crystal & symmetry & system & functional & remark & energy relative to the R-3m order [meV/atom] \\
\hline
PdAu & Fd-3m & - & r2SCAN & - & -0.687 \\
Sb2AsTe & C2/m & P2/m order with 50% unlike pairs & HSE06 & doubtful: it includes the strain energy of another functional's geometry & 0.571 \\
CuInSe2 & C2/m & - & GAM & doubtful: it includes the strain energy of another functional's geometry & -24.30 \\
ZrTi3S8 & P2/m & - & PET-MAD-S 1.6+D3(BJ) (machine-learned potential) & - & 2.286 \\
La2SbSe & Imma & - & AM05 & doubtful: it includes the strain energy of another functional's geometry & 5.584 \\
LaLuP2 & R-3m & P2/m order with 50% unlike pairs & WC & doubtful: it includes the strain energy of another functional's geometry & -0.040 \\